When NiSi [P21/c] is calculated with r2SCAN, the average Ni-site bond length (13 nearest neighbors) is 2.634 Å.